| Compound | Symmetry | Case | Functional | Remark | Result |
|---|---|---|---|---|---|
| Mg2Ga intermetallic | No. 155 | (10-10)-oriented surface, film 7.7 angstroms in thickness | AM05 | - | DOS within ~0.2 eV of EF 0.359 states/eV per atom |
| Co2CuAl4 intermetallic | No. 139 | - | DFT-r2SCAN | - | DOS within ~0.2 eV of EF 0.647 states/eV per atom |
| strontium nickel silicide SrNiSi3 | No. 107 | (100)-oriented surface, film 12.4 angstroms in thickness | DFT-HSE06 | doubtful | DOS within ~0.2 eV of EF 0.266 states/eV per atom |
| CrPd3Cu3 intermetallic | No. 176 | (0001)-oriented surface, film 6.6 angstroms in thickness | DFT-PBEsol | not the ground state | DOS within ~0.2 eV of EF 0.834 states/eV per atom; near-EF spin polarization 54.28 %; maximum site-projected spin moment 3.293 Bohr magnetons |
| ZrW4Mo5 intermetallic | No. 123 | - | DFT-HSE06 | - | DOS within ~0.2 eV of EF 0.384 states/eV per atom |
| MgZrNi2 | Amm2 | (010) surface, 5.0 Å film | DFT-HSE06 | - | DOS within ~0.2 eV of EF 0.568 states/eV per atom |
| Ti5O2 | - | (001) film, about 8 Å thick, with Hf for the outermost Ti | HISS | - | DOS within ~0.2 eV of EF 0.462 states/eV per atom |
| Ti6VRh5 intermetallic | No. 65 | (010)-oriented surface, film 12.9 angstroms in thickness | r2SCAN+SOC | - | DOS within ~0.2 eV of EF 0.798 states/eV per atom |
| Sc3PdAg2 intermetallic | No. 123 | (101)-oriented surface, film 9.5 angstroms in thickness | vdW-DF-C09 | - | DOS within ~0.2 eV of EF 0.985 states/eV per atom |
| PtPdNi2 | R-3m | (11-20) surface, 8.0 Å film | DFT-r2SCAN | - | DOS within ~0.2 eV of EF 0.715 states/eV per atom; near-EF spin polarization -54.54 %; maximum site-projected spin moment 1.184 Bohr magnetons |
| LaRh2Zn5 | Immm | (010) surface, 7.5 Å film | HSEsol | - | DOS within ~0.2 eV of EF 0.391 states/eV per atom |
| Hf2RuRh intermetallic | No. 123 | (110)-oriented surface, film 6.8 angstroms in thickness | BLYP | - | DOS within ~0.2 eV of EF 0.639 states/eV per atom |
| S3TaTeW | No. 8 | isolated sheet, 2-layer | optB88-vdW | - | DOS within ~0.2 eV of EF 0.553 states/eV per atom |
| niobium rhodium sulfide Nb2RhS6 | No. 12 | isolated sheet, 1 layer thick | WC | - | DOS within ~0.2 eV of EF 0.312 states/eV per atom |
| BaRhPtIn2 intermetallic | No. 129 | - | DFT-PBEsol | - | DOS within ~0.2 eV of EF 0.467 states/eV per atom; GH 18.09 GPa; E_VRH 50.71 GPa; stiffness matrix element C11 113.3 GPa; stiffness matrix element C12 64.39 GPa; stiffness matrix element C13 74.95 GPa |
| Sr2ZnAl3 | Cm | (010) surface, 9.4 Å film | DFT-r2SCAN | - | DOS within ~0.2 eV of EF 0.666 states/eV per atom |